## alpha-quartz silicon dioxide, Cd_Si center, charge +1, spin 3/2, about C1 symmetry, nucleus: Cd with 5 O at 2.02 to 2.49 Å, part of the defect, 3.08 Å from the atom with the most spin
HSE06 results
remark: a lower, rearranged state exists; the isotropic part lacks core polarization
smallest-magnitude eigenvalue of the ¹¹¹Cd hyperfine tensor A: 41.5 MHz
intermediate-magnitude principal value of the ¹¹¹Cd hyperfine tensor: 44.0 MHz
largest-magnitude eigenvalue of the ¹¹¹Cd hyperfine tensor A: 47.8 MHz